DFT results

* aqueous cleavage of the Sn-O bond of Sn(OH)3-OGa(OH)2(H2O) (a cluster model of an oxide of In, Ga, Zn or Sn, such as IGZO or ITO) by HCl, with 3 extra waters treated explicitly, 1 mol L⁻¹ preassembled etchant, metal first coordinates the incoming group: r²SCAN-D4/SMD//B3LYP-D4 (remark: this method missed its lab check; includes the metal's uptake of water; the metal may hold too few waters; forms with a further bridge, which can be much lower, were left out) product-complex free energy at 25 °C, referenced to the free reactants -78.4 kJ/mol
* aqueous cleavage of the B-N bond of B(OH)2-NHB(NH2)2 (a cluster model of boron nitride) by HF2⁻, 3 additional explicit H₂O, etchant at 1 mol L⁻¹, associative reaction path: r²SCAN-D4/SMD//B3LYP-D4 (remark: this method missed its lab check) product-complex free energy at 25 °C, referenced to the free reactants -17.4 kJ/mol
* the aqueous cleavage of the Ga-O bond of Ga(OH)2(H2O)-OSi(OH)3 (a cluster model of a silicate of Ga) by HF with H3O⁺, 3 further explicit waters, etchant at 1 mol/L, its parts already together, a path on which the metal first binds the new group: LC-ωPBE-D3(BJ)/SMD//B3LYP-D4 (remark: this method missed its lab check; includes the metal's uptake of water; the metal may hold too few waters; forms with a further bridge, which can be much lower, were left out) product-complex free energy at 25 °C, referenced to the free reactants -28.6 kJ/mol
* Ge(SiH3)(OH)2-H + OH⁻ (aqueous Ge-H cleavage, SiGe cluster model), 3 additional explicit H₂O, etchant at 1 mol L⁻¹, associative reaction path: PBE0-D3(BJ)/SMD//B3LYP-D4 (remark: this method missed its lab check) product-complex free energy at 25 °C, referenced to the free reactants -5.9 kJ/mol